Simulation summary

According to DFT-HSE06, elpasolite Cs₂NaBiBr₆ has a calculated minimum vertical gap between the valence and conduction bands of 4.10 eV, a calculated E_gap with SO coupling of 3.11 eV and a calculated spin-orbit-corrected direct band-gap energy of 3.40 eV. At the DFT-r2SCAN level, Y3MnGaS7 in P63 shows a calculated minimum vertical gap between the valence and conduction bands of 1.92 eV.